Formula, System, Functional, Result
gaseous RuCp(SiH3)(CO), name: carbonyl(cyclopentadienyl)(silyl)ruthenium, ωB97M-V//ωB97X-D3(BJ), "weight of Ru-centered 4d orbitals in the rearranged anion's excess-electron orbital 50 %; weight of C-centered 2p orbitals in the rearranged anion's excess-electron orbital 28 %; weight of Ru-centered 5s orbitals in the rearranged anion's excess-electron orbital 8 %; excess-electron orbital RMS radius, rearranged anion 1.9 Å"
gaseous Ru(cod)(CO)3, "name: tricarbonyl(1,5-cyclooctadiene)ruthenium", ωB97M-V//ωB97X-D3(BJ), "weight of Ru-centered 4d orbitals in the rearranged anion's excess-electron orbital 39 %; weight of C-centered 2p orbitals in the rearranged anion's excess-electron orbital 29 %; weight of C-centered 2s orbitals in the rearranged anion's excess-electron orbital 13 %; weight of O-centered 2p orbitals in the rearranged anion's excess-electron orbital 9 %; residual weight of the rearranged anion's excess-electron orbital after projection onto the occupied free-atom shells 8 %; excess-electron orbital RMS radius, rearranged anion 2.0 Å"